Task: estimate the r2SCAN meta-GGA result for the (100) surface of Er5Mg24 (I-43m) (ending in 2 Mg over 4 Mg).
Answer: electron work function 3.39 eV

Task: estimate the r2SCAN meta-GGA result for the point defect V_Ti^{0} in Ti8ON7 (Fm-3m) (24e site (0.26, 0, 0), under Ti-rich conditions).
Answer: formation energy before geometry optimization 3.27 eV and change in total magnetization 0.0 μ_B

Q: What does r2SCAN meta-GGA give for a neutral Nb vacancy in A15 Nb3Al (Pm-3n) (Nb-rich)?
A: The formation energy before geometry optimization is 2.45 eV and the change in total magnetization is 0.0 μ_B.

Task: estimate the r2SCAN meta-GGA result for BaCuGa2 (Cmcm).
Answer: formation energy from the elements -0.41 eV atom⁻¹

Q: What does r2SCAN meta-GGA give for the point defect V_O^{0} in A-type yttrium(III) oxide (1a position, fractional coordinates 0, 0, 0, oxygen-rich environment)?
A: The formation energy is 6.64 eV.

Q: What does r2SCAN+rVV10 give for a random alloy of Hf0.762W0.238Se2 (P-3m1)?
A: The mean magnitude of ms(W) inside atomic spheres is 0.24 μ_B.

Q: What does HSE06 hybrid DFT give for the point defect V_S in Ag3NbSe2S2 (Cmm2)?
A: The transition level ε(0/1-) measured from the VBM is 2.16 eV and the transition level ε(0/1-) measured down from the CBM is 0.13 eV.

Task: estimate the r2SCAN+rVV10 result for a (001) slab of DySI (Pmmn) (terminated by I over Dy).
Answer: shift of the outer I atoms toward the vacuum, relative to the slab midplane 0.02 Å

Task: estimate the r2SCAN with HSE06 band edges result for the point defect Zn_i in B-tantalum(V) oxide (C2/c) (remark: further charges may be stable).
Answer: number of unpaired electrons in the +2 charge state 0.00 and number of unpaired electrons in the +1 charge state 1

Task: estimate the r2SCAN meta-GGA result for La15GdO24 (C2).
Answer: convex hull distance ΔE_hull 5 meV/atom, crystal binding energy relative to isolated atoms 6.96 eV atom⁻¹ and calculated density 5.97 g/cm3

Task: estimate the r2SCAN meta-GGA result for a (111) slab of HfGe (Fm-3m) (terminated by half a layer of Ge over Hf).
Answer: shift of the outer Ge atoms toward the vacuum, relative to the slab midplane 0.00 Å

Task: estimate the HSE06 hybrid DFT result for the point defect Sb_Sn in tin tetrafluoride (I4/mmm).
Answer: transition level ε(1+/0) measured from the VBM 4.61 eV, transition level ε(1+/0) measured down from the CBM 1.06 eV, transition level ε(0/1-) measured from the VBM 4.91 eV and transition level ε(0/1-) measured down from the CBM 0.77 eV

Q: What does r2SCAN with HSE06 band edges give for the point defect In_Sn in thoreaulite (SnTa2O6)?
A: The number of unpaired electrons in the +1 charge state is 0.00, the number of unpaired electrons in the 0 charge state is 1 and the number of unpaired electrons in the -1 charge state is 0.00.

Task: estimate the r2SCAN meta-GGA result for Zn on Al's site next to a vacancy of Al in α-Al2O3 (R-3c) (remark: Zn_Al–v_Al(0) can rearrange into a lower defect; Zn_Al–v_Al can rearrange into a lower defect).
Answer: transition level ε(0/1-) measured from the VBM 0.77 eV

Task: estimate the r2SCAN meta-GGA result for a dilute V impurity in HfTi7N8 (Fm-3m) (remark: it replaces Hf; with a chemical potential of -2.08 eV for the replaced atom).
Answer: enthalpy of dissolution of the solute from its elemental form -1.12 eV

Task: estimate the r2SCAN+rVV10 on a learned potential's paths result for diffusion of interstitial tellurium in Cd7ZnTe8 (F-43m) (path: the easiest that leads in all three directions).
Answer: energy barrier for 3D migration 0.34 eV